PET-MAD-S 1.6 (machine-learned potential) run on beta-SiC finished: energy difference ΔE with respect to the R3m phase = -4.25 meV atom⁻¹
GLLB-SC run on Cs2HfS3 (P21/m), -2.25% uniaxial strain along [001] finished: electron band mass = 0.82 mₑ
GGA-PBEsol run on ordered AlAs0.2Sb0.8 (R3m, #160), biaxially strained by -2% in the (0001) plane finished: lattice strain perpendicular to the (0001) planes = 1.166 %
BLYP run on Al2Ru (Fm-3m) finished: atomic volume = 17.9 Å³ per atom
PET-OMat-S (machine-learned potential) run on ordered BaPd2P0.5Sb1.5 (P4mm, #99) finished: shear modulus (VRH average) = 21.67 GPa, E_Hill = 56.74 GPa, elastic stiffness constant C11 = 108.0 GPa, elastic stiffness constant C12 = 27.37 GPa, elastic stiffness constant C13 = 39.37 GPa, elastic stiffness constant C33 = 48.03 GPa
MACE-MPA-0 (machine-learned potential) run on Ca2CdGeO5 (Pmm2) finished: heat of formation = -2.14 eV atom⁻¹
r²SCAN run on MgScV3O8 (Cc, #9) finished: maximum local spin moment = 1.680 μB
GGA-PBE run on Au3In2Sn3 (Pm), -2.4% biaxial strain in the (010) plane finished: largest Sn–ligand distance in the first coordination shell = 3.324 Å
optB88-vdW run on ZnPbO2 (P4mm, #99) finished: atomic volume = 16.3 Å³ per atom
GGA-PBEsol run on KLiMn3O6 (C2, #5), pressurized to 8 GPa finished: atomic volume = 10.6 Å³ per atom
rev-vdW-DF2 run on GaN (P63/mmc, #194), pressurized to 1.5 GPa finished: cell parameter a = 3.196 Å, D_calc = 4.677 g/cm³, mean NN distance = 1.845 Å; vs measured: GaN (hexagonal, P63mc) at ambient pressure: density 6.07 g/cm³
r²SCAN run on ordered Y3Sc0.5Al0.5N4 (R-3m, #166) finished: D_calc = 5.533 g/cm³, mean NN distance = 2.363 Å, cell parameter a = 3.372 Å, c = 65.62 Å, average distance from the Al site to its 6 nearest neighbors = 2.239 Å
SevenNet-l3i5 (machine-learned potential) run on Cu3Zn2S5 (I4/mmm, #139) finished: shear modulus (VRH average) = 28.67 GPa, E_Hill = 77.92 GPa, elastic stiffness constant C11 = 131.6 GPa, elastic stiffness constant C12 = 69.26 GPa, elastic stiffness constant C13 = 74.42 GPa, elastic stiffness constant C33 = 129.8 GPa
MACE-MPA-0 (machine-learned potential) run on InGaNAs (R3m, #160) finished: shear modulus (VRH average) = 28.93 GPa, E_Hill = 76.68 GPa, elastic stiffness constant C11 = 129.8 GPa, elastic stiffness constant C12 = 52.89 GPa, elastic stiffness constant C13 = 42.12 GPa, elastic stiffness constant C33 = 125.7 GPa
PBE+D3(BJ) run on Ga4Al2P3Sb3 (Pmm2, #25) (remark: doubtful: the gap is so narrow that the bands may be inverted) finished: hole effective mass (harmonic mean over directions) = 0.104 mₑ
GGA-PBEsol run on γ-TiAl, pressurized to 6 GPa finished: density of electronic states g(E) within roughly 0.2 eV on either side of the Fermi level = 0.882 states/eV per atom, Fermi-surface average of vF = 3.763 10⁵ m/s